DFT results

r2SCAN+rVV10//rev-vdW-DF2 run on SiCl3F(ads) → SiCl3(ads) + F(ads) on clean Si-terminated ZrSi2(021), axes c < a < b (remark: not checked against measurements) finished: ΔE_r (each adsorbed species calculated separately) = -1.09 eV
rev-vdW-DF2//r2SCAN+rVV10 run on bare tetragonal SrTiO3(001), SrO-ended, after 9.9 O per nm² were each replaced by 2 F, 1.21 nm² cell (remark: a rebuilt layer, which a real surface needn't reach) finished: change in the vacuum level from the unmodified surface, with potentials aligned deep in the slab = 1.52 eV
LAK on r2SCAN geometries run on a-InGaZnO4 (cooling rate 270 K/ps), Zn atom (bonded to 3 O; to 4 O without the defect; 2.15 Å from the defect) at an O vacancy with one H 3.6 Å away (charge -1; as H on metal; the missing O was bonded to 2 In and 1 Ga; the metals nearest to the vacant site are Zn at 1.5 Å, In at 1.9 Å, Zn at 2.1 Å, Zn at 2.6 Å and Ga at 3.0 Å) (remark: such values missed their lab check; a learned potential made the glass; metals trap two of the electrons, and in HSE06 such forms are almost never as stable as charge +1; includes a lasting rearrangement of the glass; the sign means little, as η is near 1) finished: ⁶⁷Zn quadrupolar coupling constant C_Q = 46.5 MHz
GGA-PBEsol run on bare ruthenium (0001) substrate, band of the Ta-Cl stretch of Cl bonded to Ta (one mode per cell) at the reacting site after the step TaCl5 → TaCl4* + Cl*, 1.0 nm² cell (remark: such values missed their lab check in r2SCAN+rVV10; the product may have lower forms) finished: harmonic frequency = 369 1/cm
optB88-vdW//rev-vdW-DF2 run on the reaction CCHCH2CHCCHCO* → CCHCH2CHCCHC* + O* on Pt(111) (remark: not checked against measurements) finished: ΔE_r (each adsorbed species calculated separately) = 1.26 eV
HSE06 hybrid DFT run on cubic Y2O3 (space group Ia-3), native oxygen interstitial, net spin 1 μB at charge -1 and 0 μB at charge -2 (remark: one charge is never the lowest (negative U); such values missed their lab check) finished: photoluminescence linewidth at 0 K for recombination of a conduction-band electron with the defect in charge state -1 = 0.64 eV
ωB97M-V/SMD//B3LYP-D4 with no outer waters run on [Ru(C10H12N2O8)(H2O)]2- in aqueous media, octahedral, singlet, ligand bound by 2 amine N and 3 carboxyl O; ligand, in any protonation state: ethylenediaminetetraacetate finished: IAO net charge q(Ru) = 0.75 e, intrinsic atomic orbital charge on the ethylenediaminetetraacetate ligand = -2.79 e, IAO fragment charge of coordinated H2O = 0.04 e, maximum hydrogen IAO charge = 0.413 e
GGA-PBEsol run on substitutional Ru on Si sites at the (112)[1-10] symmetric tilt grain boundary of C11b-WSi2, one solute atom per 0.82 nm² (remark: not checked against measurements) finished: ΔW_sep per solute atom (Rice-Wang), solute at the most stable site of either fracture surface, negative for embrittlement = 0.02 eV
HSE06 hybrid DFT run on a Ga vacancy near the interface of Al2O3 on Ga-terminated GaAs(001), 9.0 Å into the GaAs from interface 2, the lower cation-terminated (001) face of GaAs against Al2O3, at a site bonded to 4 As (remark: one site in one model; the defect moves or rebonds away from this site; not converged with the cell's size; this method missed its lab check) finished: defect transition level (+1/-2) above E_V of GaAs = 0.46 eV, trap depth below the GaAs conduction band edge, +1/-2 transition = 0.78 eV, (+1/-2) charge transition level above the VBM of amorphous Al2O3 = 3.27 eV, energy from the +1/-2 transition level up to the amorphous Al2O3 CBM = 2.17 eV
r2SCAN meta-GGA run on HfZrO4 (space group Pc), C on O's site next to Y on Hf's site, polar orthorhombic phase, Hf and Zr in alternate (001) planes, charge +1, on the O site with 2 Zr at 2.04 to 2.16 Å and 1 Hf at 2.13 Å (remark: such values missed their lab check) finished: defect-induced change in the 1s binding energy of one oxygen atom 2.3 Å from the center of the defect (initial-state model, relative to the perfect crystal) = 1.64 eV, defect-induced change in the 1s binding energy of one oxygen atom 2.4 Å from the center of the defect (initial-state model, relative to the perfect crystal) = 0.19 eV, defect-induced change in the 1s binding energy of one oxygen atom 2.5 Å from the center of the defect (initial-state model, relative to the perfect crystal) = -0.07 eV, defect-induced change in the 1s binding energy of one oxygen atom 2.6 Å from the center of the defect (initial-state model, relative to the perfect crystal) = 0.38 eV, initial-state ΔE_B(O 1s), defective minus perfect crystal, for a single atom 2.8 Å from the defect centre (lower signed value of 2 site types there) = -0.10 eV, O 1s BE(defective) − BE(pristine), initial state only, single atom, higher-valued of 2 kinds of site at 2.8 Å from the defect centre = 1.57 eV
PBEsol on HSE06 geometries run on Si3N4 on polar Al0.25Ga0.75N surfaces, interstitial H (charge -1; 5.1 Å into the Al0.25Ga0.75N from the interface at the metal face (0001) of Al0.25Ga0.75N; nearest its centre are H at 0.0 Å, Al at 1.8 Å and Ga at 1.9 Å) in a stack (remark: atoms' shifts narrowly missed their lab check; one small model of the interface) finished: initial-state shift in the 2p binding energy of one aluminum atom caused by the defect centered 1.8 Å away = -0.54 eV, initial-state contribution to the defect-induced Ga 2p binding-energy shift ΔE_B, averaged over 2 atoms at a distance of 1.9 Å from the defect center = -0.66 eV, initial-state contribution to the defect-induced N 1s binding-energy shift ΔE_B of an individual atom 2.3 Å from the defect center (algebraically 3rd highest of 3 distinct shifts at that distance) = -0.81 eV, initial-state ΔBE(N 1s) due to the defect (single atom, 2nd highest ΔBE of 3 site types 2.3 Å from defect center) = -0.70 eV, initial-state N 1s binding-energy shift caused by the defect (mean over 2 atoms 2.3 Å from the defect's centre, the highest in value of 3 sorts there) = -0.50 eV, initial-state N 1s core-level shift (CLS) in binding energy due to the defect for a single atom at 2.4 Å from its centre (lower in value of 2 inequivalent sites there) = -0.68 eV
rev-vdW-DF2 run on interstitial fluorine just below the Co/Si-terminated (110) surface of CoSi2, 1.2 F atoms/nm², most stable site 2.15 to 4.3 Å deep finished: F height above the topmost atoms of the clean surface = -2.15 Å, shortest F–Si distance = 1.83 Å, shortest F–Co distance = 1.93 Å, Bader effective charge of F = -0.94 e